Computed values

Crystal  Symmetry  System  experiment  Functional  Remark  Result
PdCu$_6$Ge  P$\bar{6}$m2  -  -  SCAN  -  DOS near E$_F$ (about ±0.2 eV) 0.292 states/eV per atom
Ba$_2$Pd$_6$GeAs  R$\bar{3}$m  -  -  DFT (PBEsol)  -  incompressibility 97 GPa
Rh3AgCu2Al2  Pmmm  -0.8% uniaxial strain along [010]  -  DFT (PBEsol)  -  DOS near E$_F$ (about ±0.2 eV) 0.360 states/eV per atom; strain energy per atom 0.591 meV/atom; uniaxial stress (+ tensile, − compressive) -1.837 GPa
BaCuIn  C2/m  -  -  PET-OMat-S (machine-learned potential)  without LO-TO splitting  highest Γ-point phonon frequency 133 cm⁻¹
Zr$_3$Sn  P6$_3$/mmc  -  Zr3Sn (A15, Pm-3n): band gap = 0 eV (a metal, no gap)  hybrid DFT (HSE06)  -  calculated bandgap energy 0.00 eV
NaCdF$_3$  R3c  -2% strain applied along the [11$\bar{2}$0] axis  -  SevenNet-l3i5 (machine-learned potential)  -  cell volume per atom 15.0 Å3/atom
PbZn6Te7  R3m  on the lattice of CdZn6Te7  -  DFT (r2SCAN)  -  ⟨d$_{NN}$⟩ 2.639 Å; mean Pb-site bond distance (CN = 4) 3.059 Å
ZnNi$_3$S$_4$  P$\bar{4}$3m  -  -  MACE-MPA-0 (machine-learned potential)  -  incompressibility 38 GPa
V$_5$RuSi$_2$  P$\bar{4}$m2  -  -  WC  -  DOS near E$_F$ (about ±0.2 eV) 0.529 states/eV per atom
TiCoGe  P6$_3$/mmc  -  -  DFT (PBEsol)  -  incompressibility 183 GPa
Sr$_2$UCdO$_6$  Fm$\bar{3}$m  -  -  hybrid DFT (HSE06)  -  calculated bandgap energy 3.70 eV
LaF2I  R-3m  -3% biaxial strain in the (0001) plane  -  r2SCAN+D3(BJ)  -  (0001) out-of-plane strain 1.511 %
Ta$_3$Si$_5$Ge  C2  -  -  r2SCAN-L  -  cell volume per atom 14.8 Å3/atom
C$_{26}$H$_{20}$N$_2$O$_4$Se$_4$  C2/c  -  -  rVV10  -  mean Se-site bond distance (CN = 2) 1.901 Å
Ag$_2$TlNbO$_4$  I$\bar{4}$2m  -  -  hybrid DFT (HSE06)  -  calculated smallest valence-to-conduction band gap at the same k-point 3.590 eV
trirutile MgTa$_2$O$_6$  -  -1.5% (001) biaxial strain  -  DFT (r2SCAN)  -  harmonic average of the effective mass of holes over crystal directions 1.831 m_0; strain energy per atom 5.856 meV/atom; mean in-plane stress (negative in compression) -5.574 GPa